DFT results

compound	system	method	result
β-gallium(III) oxide	complex of a lithium-for-gallium substitution and an aluminum-for-gallium substitution, charge -1, spin 1/2, on the Ga site with 4 O at a mean 1.84 Å and the Ga site with 6 O at a mean 2.00 Å, about C1 symmetry, nucleus: Ga with 6 O at 1.84 to 2.15 Å, 4.28 Å from the atom with the most spin	DD-PBE0 on HSE06 geometries	quadrupole coupling eQVzz/h of ⁶⁹Ga -28.0 MHz; net spin on the atom (in its Voronoi cell) 0.000 electrons
gallium(III) nitride (GaN)	complex of a zinc-for-gallium substitution and a magnesium-for-gallium substitution, charge -1, spin 1/2, about C1 symmetry, nucleus: Ga with 4 N at 1.92 to 1.96 Å, 3.64 Å from the atom with the most spin	HSE06	quadrupole coupling eQVzz/h of ⁶⁹Ga -7.79 MHz; field-gradient asymmetry η 0.19; net spin on the atom (in its Voronoi cell) -0.003 electrons; net s spin on the atom (in its PAW sphere) -0.001 electrons; net p spin on the atom (in its PAW sphere) -0.002 electrons; net d spin on the atom (in its PAW sphere) 0.001 electrons